First-principles data

Crystal, System, Functional, Remark, "Fermi energy, from the orthorhombic Hf0.5Zr0.5O2 VBM, at which charge states +1 and 0 are equally stable [eV]", "Fermi energy, from the orthorhombic Hf0.5Zr0.5O2 VBM, at which charge states 0 and -1 are equally stable [eV]", "Fermi energy, from the orthorhombic Hf0.5Zr0.5O2 VBM, at which charge states -1 and -2 are equally stable [eV]"
an O vacancy near the interface of orthorhombic Hf0.5Zr0.5O2(100) on amorphous SiO2, "1.8 Å into the orthorhombic Hf0.5Zr0.5O2 from interface 1, at a site bonded to 2 Hf + 1 Zr", TASK, one site in one model; a metastable level in HSE06; the same calculation in HSE06 missed its lab check, 3.56, 4.94, 4.69